DFT results

Calculations on Hf4NS5 (C2/m, no. 12) with r2SCAN yield an absorption cross section per unit volume of a small sphere in water from 400 to 700 nm of 17 μm²/μm³ and an absorption cross section per unit volume of a small sphere in water from 700 to 1350 nm of 6.2 μm²/μm³.

With r2SCAN, we obtain for Y6GeSe2S3 (C2/m, no. 12) an absorption cross section per unit volume of a small sphere in water from 400 to 700 nm of 22 μm²/μm³ and an absorption cross section per unit volume of a small sphere in water from 700 to 1350 nm of 22 μm²/μm³.

With r2SCAN, we obtain for TaRhCu (Ama2) an absorption cross section per unit volume of a small sphere in water from 400 to 700 nm of 7.7 μm²/μm³ and an absorption cross section per unit volume of a small sphere in water from 700 to 1350 nm of 4.5 μm²/μm³.

With r²SCAN+rVV10, we obtain for Ba2Zn2Bi3 (Cmcm) an absorption cross section per unit volume of a small sphere in water from 400 to 700 nm of 13 μm²/μm³ and an absorption cross section per unit volume of a small sphere in water from 700 to 1350 nm of 5.0 μm²/μm³.